Calculated properties

Task: estimate the PBE result for GeO4Sn (P2_1/c) (+3% biaxial strain in the (001) plane).
Answer: directionally averaged hole effective mass (harmonic mean) 1.817 m_0 and average of the two in-plane principal stresses (tension taken as positive) 7.316 GPa

Task: estimate the MACE-MPA-0 (machine-learned potential) result for chromium titanium nitride (CrTiN2) (P4/mmm).
Answer: incompressibility 210 GPa

Q: What does PET-OMat-S (machine-learned potential) give for chalcopyrite CuInSe2 (I-42d) (-1% biaxial strain in the (001) plane)?
A: The energy difference ΔE with respect to the unstrained lattice is 0.880 meV/atom and the average of the two in-plane principal stresses (tension taken as positive) is -0.564 GPa.

Q: What does PBEsol give for BaPbTi2O6 (P4/mmm)?
A: The E_f is -2.80 eV atom⁻¹.